Task: estimate the r2SCAN+rVV10 result for ZrO₂ (polar orthorhombic, No. 29) doped with Si and Ce on 3.12% and 3.12% of the cation sites respectively (stress-free, one quasi-random Zr30SiCeO64 cell).
Answer: average Born effective charge of Si 4.43 e, average Born effective charge of Zr 5.38 e, average Born effective charge of Ce 5.52 e and average Born effective charge of O -2.68 e